First-principles data

A two-dimensional crystal of In₂Te₃ (space group C2/m, No. 12) (2 layers) was studied in HSE06+D3, where its calculated smallest direct gap equals 1.493 eV. Experimentally, bulk In2Te3 (F-43m) has a smallest direct gap of 1.14 eV (298 K).
The (110) surface of Ru₃Ir₂NiAl₂ (space group P4/mmm, No. 123) (5.8 Å film) was studied in DFT (PBEsol), where its work function equals 5.04 eV.
Within optB88-vdW, In incorporated on the Ge sublattice (In_Ge) in Mn₂PtGe (space group P4/mmm, No. 123) (1 in 8) is found to have a density of states within about 0.4 eV of the Fermi level of 0.853 states/eV per atom, a spin polarisation near the Fermi level of -37.85 %, a net spin moment of the cell of 50.24 μB and a largest spin moment on one atom of 3.097 μB.
SnPt₃Se₈ (space group P3̄m1, No. 164) was studied in MS-PBEl, where its density of states within about 0.4 eV of the Fermi level equals 0.138 states/eV per atom.
Within PET-OMAD-S (machine-learned potential), LaY₅Sb₃As₃ (space group Cm, No. 8) is found to have a volume of 27.0 Å³ per atom.
Within DFT (PBEsol), Co3PtNi2 (space group P3m1) is found to have a magnetic moment of 1.13 μB per atom.
Neutral H at an interstitial site (Hᵢ) in ScAgGa (space group P6̄m2, No. 187) (36-atom cell) was studied in r²SCAN+SOC, where its density of states within about 0.4 eV of the Fermi level equals 0.532 states/eV per atom.
Within r²SCAN+D3(BJ)-ATM, Au incorporated on the Mg sublattice (Au_Mg) (site 3 of 3) in Mg₄STe₃ (space group Pmn2₁, No. 31) (1 in 16) is found to have a net spin moment of the cell of 1 μB and a largest spin moment on one atom of 0.238 μB.
Pt₃Ag₂ (space group P3̄m1, No. 164) was studied in r2SCAN meta-GGA, where its density of states within about 0.4 eV of the Fermi level equals 0.759 states/eV per atom.
Within DFT-LDA, Pd₄Au₅ (space group I4/mmm, No. 139) is found to have a density of states within about 0.2 eV of the Fermi level of 0.565 states/eV per atom.
Ti incorporated on the Cu sublattice (Ti_Cu) in CuBC₄N₄ (space group P4̄3m, No. 215) (1 in 4) was studied in r2SCAN meta-GGA, where its net spin moment of the cell equals 3 μB.
Within HSE06 hybrid DFT, P incorporated on the Se sublattice (P_Se) in Sc₅Se₄ (space group I4/m, No. 87) (1 in 12) is found to have a density of states within about 0.4 eV of the Fermi level of 0.625 states/eV per atom.